{"compound": "AlMe2(OiPr) adsorbed on amorphous InGaZnO4 with 6.9 OH per nm²", "system": "0.86 intact molecules per nm²", "method": "r2SCAN+rVV10", "remark": "one small patch, and a learned potential made the glass; the surface is metastable, as it has a lower form; a bond of the surface opens", "shortest O-Ga bond length between adsorbate and surface [Å]": 1.89, "shortest Al-O bond length between adsorbate and surface [Å]": 1.78, "largest-magnitude change in Al-O bond length on adsorption (signed) [Å]": 0.156, "largest-magnitude change in Al-C bond length on adsorption (signed) [Å]": 0.040, "largest-magnitude change in C-O bond length on adsorption (signed) [Å]": 0.038}
{"compound": "MeOH adsorbed on fluorinated β-Ga2O3(010), with 2.9 terminal F and 8.7 bridging F per nm²", "system": "coverage 0.73 per nm², intact", "method": "r2SCAN+rVV10", "remark": "the surface is metastable, as it has a lower form", "shortest O-Ga bond length between adsorbate and surface [Å]": 1.96, "shortest O-H···F hydrogen bond length, from adsorbate H to acceptor F [Å]": 1.54, "largest-magnitude change in O-H bond length on adsorption (signed) [Å]": 0.037, "largest-magnitude change in C-O bond length on adsorption (signed) [Å]": 0.032, "largest-magnitude change in C-H bond length on adsorption (signed) [Å]": -0.011}
{"compound": "acetic acid on the clean GaAs(110) surface", "system": "0.74 intact molecules per nm²", "method": "r2SCAN+rVV10", "shortest O-Ga bond length between adsorbate and surface [Å]": 2.04, "largest-magnitude change in C-O bond length on adsorption (signed) [Å]": -0.046, "largest-magnitude change in O-H bond length on adsorption (signed) [Å]": 0.026, "largest-magnitude change in C-C bond length on adsorption (signed) [Å]": -0.013}